First-principles data

With PW91, we obtain for RuOs3 [#44] (remark: doubtful: it includes the strain energy of another functional's geometry) an alloy formation energy referenced to the P63/mmc phases of osmium and ruthenium of -5.850 meV per atom.